DFT results

Calculations on CoCu$_6$Ni (P3m1) with r2SCAN+rVV10 yield an electronic density of states near the Fermi level (within about 0.2 eV) of 0.477 states/eV per atom, a degree of spin polarisation around E$_F$ of -29.73 % and a largest atomic spin magnetic moment of 1.938 μ_B.

Calculations on a (1 1 0)-oriented NiV surface (P4/mmm) (10.6 Å film) with DFT (r2SCAN) yield an electronic density of states near the Fermi level (within about 0.2 eV) of 1.127 states/eV per atom.

With hybrid DFT (HSE06), we obtain for CNTa$_2$ (Cmc2$_1$) an electronic density of states near the Fermi level (within about 0.2 eV) of 0.423 states/eV per atom.

With DFT (PBEsol), we obtain for a (1 0 0)-oriented B$_3$Hf$_2$ surface (Cmcm) (5.2 Å film) an electronic density of states near the Fermi level (within about 0.2 eV) of 0.549 states/eV per atom.

With DFT (PBEsol), we obtain for Co2Pt3Cu (P4/mmm) an electronic density of states near the Fermi level (within about 0.2 eV) of 0.871 states/eV per atom, a degree of spin polarisation around E$_F$ of -52.53 % and a largest atomic spin magnetic moment of 1.919 μ_B.

Calculations on a (0 0 1)-oriented Mo$_2$Ta$_5$ surface (C2/m) (14.3 Å film) with hybrid DFT (HSE06) yield an electronic density of states near the Fermi level (within about 0.2 eV) of 0.638 states/eV per atom.

Calculations on Ti2VSi2Ge (Cmmm) with DFT (PBEsol) yield an electronic density of states near the Fermi level (within about 0.2 eV) of 0.603 states/eV per atom.

Calculations on CoNiRu (I4mm) with DFT-LDA yield an electronic density of states near the Fermi level (within about 0.2 eV) of 1.530 states/eV per atom, a mean magnitude of the group velocity on the Fermi surface of 2.916 10⁵ m/s, a degree of spin polarisation around E$_F$ of -9.85 % and a largest atomic spin magnetic moment of 1.120 μ_B.

Calculations on the (100) surface of YPd2Ga (Pnma) (3.6 Å film) with DFT (PBEsol) (remark: doubtful) yield an electronic density of states near the Fermi level (within about 0.2 eV) of 0.533 states/eV per atom.

With DFT (PBEsol), we obtain for a thin film exposing the (111) face of ordered W$_{0.5}$Mo$_{0.5}$ (about 7 Å thick, with Ru for the outermost W) an electronic density of states near the Fermi level (within about 0.2 eV) of 1.285 states/eV per atom.

Calculations on a (11$\bar{2}$0)-oriented Co$_5$Ir$_2$ surface (R$\bar{3}$m) (3.9 Å film) with optB88-vdW yield an electronic density of states near the Fermi level (within about 0.2 eV) of 1.679 states/eV per atom, a degree of spin polarisation around E$_F$ of -44.16 % and a largest atomic spin magnetic moment of 1.861 μ_B.

Calculations on ordered Hf$_{0.5}$Ti$_{1.5}$CAs (P3m1) with hybrid DFT (HSE06) yield an electronic density of states near the Fermi level (within about 0.2 eV) of 0.516 states/eV per atom.

With DFT (PBEsol), we obtain for a (0 0 1)-oriented AuFePd$_3$ surface (C2/c) (6.7 Å film) an electronic density of states near the Fermi level (within about 0.2 eV) of 0.819 states/eV per atom, a degree of spin polarisation around E$_F$ of -59.98 % and a largest atomic spin magnetic moment of 3.350 μ_B.

With hybrid DFT (HSE06), we obtain for a sheet of GaAl3N3Sb (P3m1) (1 layer) (remark: doubtful) an electronic density of states near the Fermi level (within about 0.2 eV) of 0.109 states/eV per atom.

Calculations on a (1 0 0)-oriented BaCa$_4$Sr$_8$ surface (I4/m) (14.8 Å film) with SOGGA yield an electronic density of states near the Fermi level (within about 0.2 eV) of 1.395 states/eV per atom.

Calculations on AsP$_3$ (Cm) with DFT-LDA yield an electronic density of states near the Fermi level (within about 0.2 eV) of 0.137 states/eV per atom.